Computed values

An ordered monolayer of the alkyne C20H38 (R-C≡CH → RCC* + ½ H2, R = octadecyl) on adsorbate-free Ta(110) surface (molecular coverage 4.35 nm⁻², 1 per periodic cell) was studied in rev-vdW-DF2, where its number of gauche defects in the tails equals 0 per cell, its average number of bonds formed with the substrate equals 6 per molecule and its average C–Ta bond length (molecule–surface) equals 2.24 angstrom.